DFT results

pristine Cu(111), reaction CH3O3S* → CH3O2S* + O* at a full inhibitor layer of methanesulfonic acid (bound by MeSO3H → CH3SO3* + ½ H2; 5.4 per nm²), 1.48 nm² cell by r2SCAN+rVV10 (remark: other bonds change too) → Bader charge of the reacting Cu atom at the transition state 0.25 e, Bader charge of the reacting S atom at the transition state 2.40 e, Bader charge of the reacting O atom at the transition state -0.94 e